formula  case  functional  remark  result
alpha-aluminum(III) oxide  silicon interstitial, q = +4  r2SCAN meta-GGA  -  on-site force constant of Si (softest direction) 32.2 eV/Å²; on-site force constant of Si (intermediate direction) 32.2 eV/Å²; on-site force constant of Si (stiffest direction) 50.3 eV/Å²
ferroelectric orthorhombic zirconium(IV) oxide  arsenic interstitial  r2SCAN meta-GGA  this charge state isn't settled  distance from the As atom to its nearest neighbour, O (charge +5) 1.80 Å; distance from the As atom to its nearest neighbour, O (charge +3) 1.74 Å; distance from the As atom to its nearest neighbour, O (charge +1) 1.83 Å
GaN (P63mc) with Si on 6.25% of the Ga sites (2.7×10²¹ cm⁻³)  periodic array of neutral dopants, at the undoped r2SCAN lattice  r2SCAN meta-GGA  the same calculation in HSE06 missed its lab check  change from spin-orbit coupling in the optical effective mass (undoped host with as many electrons in rigid bands) 0.0 %
amorphous Si3N4 with 4.3 NH2 and 4.3 NH per nm² versus amorphous SiO2 with 4.1 OH per nm²  initial uptake of MoOF4 with no inhibitor, precursor at 10 Pa  transition-state theory on HSE06-D3(BJ)//r2SCAN+rVV10 (no better than guessing on published processes)  r2SCAN+rVV10 missed its lab check on sticking probabilities; first steps on ideal surfaces, not a film's selectivity; one patch of a glass that a learned potential made; the slab has a lower form; this approach missed its lab check on selectivity  log10 of the uptake rate on Si3N4 over that on SiO2 (250 °C) 0.2; log10 of the uptake rate on Si3N4 over that on SiO2 (400 °C) 1.0; log10 of the uptake rate on Si3N4 over that on SiO2 (550 °C) 1.6